Computed values

C1 O4 V1 (#35) by r²SCAN, of the electrons alone → linear birefringence 0.494, refractive index 2.088
N3 P1 Ti1 (#12) by HSE06 → theoretical direct gap E_g^dir 1.77 eV
Br1 Cs1 Ge1 I2 (#8) by r²SCAN+rVV10 → theoretical bandgap energy 0.84 eV
CaLu2S4 (C2/m) by HSE06 → theoretical bandgap energy 3.04 eV
F6 Li1 Rb2 Sc1 (#123) by HSE06 → theoretical direct gap E_g^dir 7.20 eV
Si1 Sr1 Zn1 (#194) by r²SCAN → r2SCAN plasma frequency 1.74 eV, electrical resistivity of a square nanowire 8 nm wide at room temperature (r2SCAN) 111.9 uOhm cm, Ziman resistivity ρ_e-ph at T = 77 K (r²SCAN) 10.59 uOhm cm, relative temperature coefficient of the electron-phonon resistivity, d(ln ρ)/dT, at room temperature 0.37 % per K, τ_Drude (300 K, r2SCAN) 21.3 fs, ρ_max/ρ_min over crystal directions in r2SCAN 4.27
F5 H4 Na9 (#71) by HSE06+D3 → mean atomic volume 12.1 Å³/atom
Hg1 S2 Tl2 (#14) by r²SCAN → magnetic moment 0.00 μB/atom